CoCdO$_2$ in #47, at 4.5 GPa; GGA-PBE; largest O–ligand distance in the first coordination shell 2.270 Å; (V − V$_0$)/V$_0$ -2.870 %
Ge$_2$N$_2$O in #36; GGA-PBE; largest O–ligand distance in the first coordination shell 1.793 Å
PbRb$_2$O$_3$ in #36, -1% biaxial strain in the (001) plane; GGA-PBE; largest O–ligand distance in the first coordination shell 2.228 Å; (001) out-of-plane strain 0.387 %
PbSrGeO$_4$ in #19, +2.25% biaxial strain in the (010) plane; GGA-PBE; largest O–ligand distance in the first coordination shell 1.808 Å; (010) out-of-plane strain -1.251 %
PdAg$_2$P$_2$O$_7$ in #15, -1% biaxial strain in the (010) plane; GGA-PBE; largest O–ligand distance in the first coordination shell 1.623 Å; (010) out-of-plane strain 1.734 %
Ta$_2$ScLuO$_8$ in #3, +1.6% biaxial strain in the (001) plane; GGA-PBE; largest O–ligand distance in the first coordination shell 2.310 Å; (001) out-of-plane strain -1.324 %
MoIrO$_4$ in #65, at 15 GPa; GGA-PBE (remark: not the ground state); largest O–ligand distance in the first coordination shell 1.998 Å; (V − V$_0$)/V$_0$ -5.191 %
HMnO2 in P21/c, +1.5% uniaxial strain along [100]; LDA; largest O–ligand distance in the first coordination shell 1.247 Å; mean transverse strain ε$_{trans}$ -0.473 %
orthorhombic tridymite (SiO$_2$) in #20, -2% biaxial strain in the (001) plane; GGA-PBE; largest O–ligand distance in the first coordination shell 1.637 Å; (001) out-of-plane strain 0.023 %
WGePbO$_6$ in #3, at 0.5 GPa; GGA-PBEsol; largest O–ligand distance in the first coordination shell 1.832 Å; (V − V$_0$)/V$_0$ -6.323 %
Bi$_4$AsO$_4$I in #12, +2.25% uniaxial strain along [100]; GGA-PBEsol; largest O–ligand distance in the first coordination shell 2.399 Å; mean transverse strain ε$_{trans}$ -0.485 %
AlScO$_3$ in #12, +1.5% biaxial strain in the (001) plane; LDA; largest O–ligand distance in the first coordination shell 2.312 Å; (001) out-of-plane strain -1.084 %
WTiLiO$_5$ in #38, -1.5% uniaxial strain along [001]; GGA-PBEsol; largest O–ligand distance in the first coordination shell 2.136 Å; mean transverse strain ε$_{trans}$ 0.424 %
CrCuO$_2$ in #12, +2.4% uniaxial strain along [001]; GGA-PBEsol; largest O–ligand distance in the first coordination shell 1.977 Å; mean transverse strain ε$_{trans}$ -1.082 %
TaTiO$_4$ in #65, at 7.5 GPa; GGA-PBEsol; largest O–ligand distance in the first coordination shell 2.012 Å; (V − V$_0$)/V$_0$ -3.076 %
AlGaO$_3$ in #8, -1% biaxial strain in the (100) plane; GGA-PBE; largest O–ligand distance in the first coordination shell 2.094 Å; (100) out-of-plane strain 1.143 %